Simulation summary

Crystal; Case; Method; Remark; Quadrupole coupling C_Q of ¹¹⁵In [MHz]
amorphous InGaZnO4 with a low mass density of 4.75 g cm⁻³; In atom (bonded to 6 O at 2.09 to 2.42 Å), defect-free, melt-quenched sample 2; HSE06 on r2SCAN geometries; "such values missed their lab check, which had only other elements; a learned potential made the glass"; -298